α-Al2O3, defect pair of aluminum-site magnesium and the hydrogen interstitial, N↑ − N↓ equivalent to 2 μB at q = +2 and 1 μB at q = +1; HSE (remark: it has rearranged away from the named sites; one charge is never the lowest (negative U); such values missed their lab check); ħΩ (charge +2, +2/+1 configuration coordinate) 56 meV; energy released on relaxing charge state +1 from the equilibrium geometry of charge state +2 to its own 1.26 eV; electron–phonon coupling strength (Huang–Rhys factor) in charge state +1, from the geometry of charge state +2 18; ħΩ (charge +1, +2/+1 configuration coordinate) 61 meV; PL FWHM (0 K, electron capture, initial charge +2) 0.60 eV
zinc-blende GaAs, defect pair of arsenic-site oxygen and a vacancy on the gallium sublattice, N↑ − N↓ equivalent to 2 μB at q = 0 and 1 μB at q = -1; HSE (remark: such values missed their lab check); ħΩ (charge 0, 0/-1 configuration coordinate) 10 meV; energy released on relaxing charge state -1 from the equilibrium geometry of charge state 0 to its own 0.23 eV; electron–phonon coupling strength (Huang–Rhys factor) in charge state -1, from the geometry of charge state 0 18; ħΩ (charge -1, 0/-1 configuration coordinate) 12 meV; PL FWHM (0 K, electron capture, initial charge 0) 0.13 eV
rutile SnO2 [P42/mnm], Y on Sn's site, net spin 1 μB at charge 0 and 0 μB at charge -1; HSE (remark: such values missed their lab check); ħΩ (charge 0, 0/-1 configuration coordinate) 25 meV; energy released on relaxing charge state -1 from the equilibrium geometry of charge state 0 to its own 1.29 eV; electron–phonon coupling strength (Huang–Rhys factor) in charge state -1, from the geometry of charge state 0 37; ħΩ (charge -1, 0/-1 configuration coordinate) 30 meV; PL FWHM (0 K, electron capture, initial charge 0) 0.53 eV
cubic Sc2O3 [Ia-3], scandium-site magnesium, Sc site with 6 O ligands, mean bond length 2.12 Å, net spin moment 1 μB when the charge is 0 and 0 μB when it is -1, metastable geometry at charge -1; r²SCAN (remark: the same atoms are lower as another defect; such values missed their lab check); ħΩ (charge 0, 0/-1 configuration coordinate) 30 meV; energy released on relaxing charge state -1 from the equilibrium geometry of charge state 0 to its own 0.89 eV; electron–phonon coupling strength (Huang–Rhys factor) in charge state -1, from the geometry of charge state 0 16; ħΩ (charge -1, 0/-1 configuration coordinate) 47 meV; PL FWHM (0 K, electron capture, initial charge 0) 0.60 eV
diamond cubic Si [Fd-3m], In on Si's site next to interstitial Fe, net spin 4 μB at charge +1 and 3 μB at charge 0; r²SCAN (remark: one charge would lose its carrier to a band; such values missed their lab check); ħΩ (charge +1, +1/0 configuration coordinate) 19 meV; energy released on relaxing charge state 0 from the equilibrium geometry of charge state +1 to its own 0.06 eV; electron–phonon coupling strength (Huang–Rhys factor) in charge state 0, from the geometry of charge state +1 3.2; ħΩ (charge 0, +1/0 configuration coordinate) 20 meV
rutile TiO2, titanium-site manganese, N↑ − N↓ equivalent to 4 μB at q = +1 and 3 μB at q = 0; HSE (remark: the same atoms are lower as another defect; depends on the cell's size; such values missed their lab check); ħΩ (charge +1, +1/0 configuration coordinate) 25 meV; energy released on relaxing charge state 0 from the equilibrium geometry of charge state +1 to its own 1.17 eV; electron–phonon coupling strength (Huang–Rhys factor) in charge state 0, from the geometry of charge state +1 36; ħΩ (charge 0, +1/0 configuration coordinate) 27 meV; PL FWHM (0 K, electron capture, initial charge +1) 0.49 eV
HfZrO4 [Pc], defect pair of hafnium-site scandium and a vacancy on the oxygen sublattice, on the O sublattice with 2 Hf and 1 Zr neighbours, average bond length 2.11 Å, total magnetization 1 μB for q = +2 and 0 μB for q = +1; DD-r²SCAN (remark: such values missed their lab check); ħΩ (charge +2, +2/+1 configuration coordinate) 33 meV; energy released on relaxing charge state +1 from the equilibrium geometry of charge state +2 to its own 1.39 eV; electron–phonon coupling strength (Huang–Rhys factor) in charge state +1, from the geometry of charge state +2 34; ħΩ (charge +1, +2/+1 configuration coordinate) 36 meV; PL FWHM (0 K, electron capture, initial charge +2) 0.58 eV
monoclinic ZrO2 [P21/c], Sr on Zr's site, net spin 1 μB at charge +1 and 0 μB at charge 0; r²SCAN (remark: the same atoms are lower as another defect; such values missed their lab check); ħΩ (charge +1, +1/0 configuration coordinate) 24 meV; energy released on relaxing charge state 0 from the equilibrium geometry of charge state +1 to its own 1.19 eV; electron–phonon coupling strength (Huang–Rhys factor) in charge state 0, from the geometry of charge state +1 33; ħΩ (charge 0, +1/0 configuration coordinate) 30 meV; PL FWHM (0 K, electron capture, initial charge +1) 0.52 eV
wurtzite ZnO, oxygen-site arsenic, overall spin moment 1 μB when the defect charge is +2, 2 μB when it is +1, metastable arrangement when it is +2; r²SCAN (remark: one charge is never the lowest (negative U); one charge would lose its carrier to a band; such values missed their lab check); ħΩ (charge +2, +2/+1 configuration coordinate) 17 meV; energy released on relaxing charge state +1 from the equilibrium geometry of charge state +2 to its own 0.43 eV; electron–phonon coupling strength (Huang–Rhys factor) in charge state +1, from the geometry of charge state +2 14; ħΩ (charge +1, +2/+1 configuration coordinate) 21 meV; PL FWHM (0 K, electron capture, initial charge +2) 0.32 eV
wurtzite GaN [P6_3mc], defect pair of gallium-site iron and the fluorine interstitial, overall spin moment 3 μB when the defect charge is +1, 4 μB when it is 0, metastable arrangement when it is 0; r²SCAN (remark: the same atoms are lower as another defect; may be a broken-symmetry spin state; the pair isn't bound at some charges; such values missed their lab check); ħΩ (charge +1, +1/0 configuration coordinate) 21 meV; energy released on relaxing charge state 0 from the equilibrium geometry of charge state +1 to its own 0.62 eV; electron–phonon coupling strength (Huang–Rhys factor) in charge state 0, from the geometry of charge state +1 25; ħΩ (charge 0, +1/0 configuration coordinate) 21 meV; PL FWHM (0 K, electron capture, initial charge +1) 0.36 eV
m-HfO2, defect pair of hafnium-site calcium and the hydrogen interstitial, N↑ − N↓ equivalent to 1 μB at q = 0 and 0 μB at q = -1; r²SCAN (remark: one charge is never the lowest (negative U); such values missed their lab check); ħΩ (charge 0, 0/-1 configuration coordinate) 18 meV; energy released on relaxing charge state -1 from the equilibrium geometry of charge state 0 to its own 1.05 eV; electron–phonon coupling strength (Huang–Rhys factor) in charge state -1, from the geometry of charge state 0 30; ħΩ (charge -1, 0/-1 configuration coordinate) 29 meV; PL FWHM (0 K, electron capture, initial charge 0) 0.58 eV
beta-Si3N4, defect pair of silicon-site aluminum and silicon-site carbon, N↑ − N↓ equivalent to 2 μB at q = +1 and 1 μB at q = 0; DD-r²SCAN (remark: the same atoms are lower as another defect; such values missed their lab check); ħΩ (charge +1, +1/0 configuration coordinate) 50 meV; energy released on relaxing charge state 0 from the equilibrium geometry of charge state +1 to its own 1.00 eV; electron–phonon coupling strength (Huang–Rhys factor) in charge state 0, from the geometry of charge state +1 17; ħΩ (charge 0, +1/0 configuration coordinate) 50 meV; PL FWHM (0 K, electron capture, initial charge +1) 0.62 eV
HfSiO4 [I41/amd], Fe on Hf's site, net spin 7 μB at charge +1 and 6 μB at charge 0, in a metastable form at charge 0; r²SCAN (remark: one charge would lose its carrier to a band; depends on the cell's size; such values missed their lab check); ħΩ (charge +1, +1/0 configuration coordinate) 16 meV; energy released on relaxing charge state 0 from the equilibrium geometry of charge state +1 to its own 0.37 eV; electron–phonon coupling strength (Huang–Rhys factor) in charge state 0, from the geometry of charge state +1 6.4; ħΩ (charge 0, +1/0 configuration coordinate) 20 meV; PL FWHM (0 K, electron capture, initial charge +1) 0.40 eV
InGaZnO4 [P2/m], Sn on In's site next to a vacancy of Zn, with its cations ordered, on the In site with 6 O neighbours at a mean 2.19 Å, net spin 1 μB at charge 0 and 0 μB at charge -1; r²SCAN (remark: one charge is never the lowest (negative U); such values missed their lab check); ħΩ (charge 0, 0/-1 configuration coordinate) 26 meV; energy released on relaxing charge state -1 from the equilibrium geometry of charge state 0 to its own 0.42 eV; electron–phonon coupling strength (Huang–Rhys factor) in charge state -1, from the geometry of charge state 0 9.0; ħΩ (charge -1, 0/-1 configuration coordinate) 31 meV; PL FWHM (0 K, electron capture, initial charge 0) 0.37 eV
bixbyite In2O3 [Ia-3], Zn on In's site, on the In site with 6 O neighbours at a mean 2.19 Å, net spin 2 μB at charge +1 and 1 μB at charge 0; r²SCAN (remark: the same atoms are lower as another defect; such values missed their lab check); ħΩ (charge +1, +1/0 configuration coordinate) 28 meV; energy released on relaxing charge state 0 from the equilibrium geometry of charge state +1 to its own 0.37 eV; electron–phonon coupling strength (Huang–Rhys factor) in charge state 0, from the geometry of charge state +1 7.5; ħΩ (charge 0, +1/0 configuration coordinate) 34 meV; PL FWHM (0 K, electron capture, initial charge +1) 0.35 eV
ZnTe [F-43m], vacancy of Te, net spin 1 μB at charge +1 and 0 μB at charge 0; r²SCAN (remark: one charge is never the lowest (negative U); one vibration describes it poorly; such values missed their lab check); ħΩ (charge +1, +1/0 configuration coordinate) 8 meV; electron–phonon coupling strength (Huang–Rhys factor) in charge state 0, from the geometry of charge state +1 65; ħΩ (charge 0, +1/0 configuration coordinate) 20 meV; PL FWHM (0 K, electron capture, initial charge +1) 0.12 eV